Simulation summary

With RPBE, we obtain for the (10-12) trigonal AlCo3Mn2 surface in P-3m1 (slab: large) an adsorption energy of N by RPBE of -1.20 eV, an adsorption energy of O by RPBE of -1.04 eV and an adsorption energy of N less that of O by RPBE of -0.169 eV. Calculations on a (10-10)-oriented surface of hexagonal Rb3As (trirubidium arsenide) in P63/mmc with RPBE (remark: relaxed again to a volume 16% larger than its try's) yield an adsorption energy of N by RPBE of 1.62 eV.